gaseous CuO⁻ (singlet, anion of: copper monoxide) was studied in PBE0-D3(BJ)//ωB97X-D3(BJ), where its ΔE(singlet → triplet) excluding zero-point energy equals 0.17 eV.
Within r²SCAN-D4//ωB97X-D3(BJ), gaseous Mo(CO)(NO)⁻ (singlet, anion of: carbonyl(nitrosyl)molybdenum) (remark: the triplet is spin-contaminated, so the true gap may differ much) is found to have a ΔE(singlet → triplet) excluding zero-point energy of 0.31 eV.